[r²SCAN+rVV10] Mo(110), with half a layer of O in threefold hollows (2×1), surface O atom (bonded to 3 Mo, and to Ti of the adsorbate; 0.1 Å above the adsorbate-free surface's top heavy atom; one of 2 alike) beside reacted Ti(OiPr)4 (split into C9H21O3Ti (on Mo and O) and C3H7O (on Mo)), coverage 0.55 per nm² (remark: other products may be lower): shortest O–Mo bond length = 2.02 angstrom, length of the longest oxygen–molybdenum bond = 2.20 angstrom, bond length between surface O and adsorbate Ti = 2.07 angstrom